Crystal	Theory	Result
Al₀.₂₅Ga₀.₇₅As₀.₈₇₅P₀.₁₂₅/AlAs₀.₈₁₂₅P₀.₁₈₇₅ heterojunction grown on GaAs(001)	HSE06 with spin–orbit coupling	CBO (AlAs₀.₈₁₂₅P₀.₁₈₇₅ − Al₀.₂₅Ga₀.₇₅As₀.₈₇₅P₀.₁₂₅) -0.221 eV; VBO (Al₀.₂₅Ga₀.₇₅As₀.₈₇₅P₀.₁₂₅ − AlAs₀.₈₁₂₅P₀.₁₈₇₅) 0.465 eV; calculated bandgap of Al₀.₂₅Ga₀.₇₅As₀.₈₇₅P₀.₁₂₅ 1.72 eV; calculated bandgap of AlAs₀.₈₁₂₅P₀.₁₈₇₅ 1.96 eV
In₀.₁₈₇₅Ga₀.₈₁₂₅N/In₀.₀₆₂₅Ga₀.₉₃₇₅N heterojunction grown on GaN(0001)	HSE06 with spin–orbit coupling	CBO (In₀.₀₆₂₅Ga₀.₉₃₇₅N − In₀.₁₈₇₅Ga₀.₈₁₂₅N) 0.357 eV; calculated bandgap of In₀.₁₈₇₅Ga₀.₈₁₂₅N 2.39 eV; calculated bandgap of In₀.₀₆₂₅Ga₀.₉₃₇₅N 2.96 eV